DFT results

According to HSE06, a Vac_{Ca} (q = 0) center in Ca1 Ir2 Nb1 Ti1 [I-4m2] (25-atom cell, from the pure elements) (remark: doubtful: it includes the strain energy of another functional's geometry) has a defect formation energy of 3.8 eV.